hydroxylated (101) face of α-cristobalite SiO2 with 4.9 OH nm⁻² present as single silanols, band of the bend of OH bonded to Si (the higher in wavenumber of 2 such; one mode per cell) at the reacting site after the step O-H* + Hf(OiPr)4 → O-Hf(OiPr)3* + iPrOH, simulation cell of 1.6 nm² by rev-vdW-DF2 (remark: not checked against measurements; the product may have lower forms) => infrared intensity (per cell, field normal to the surface) 8.0 km/mol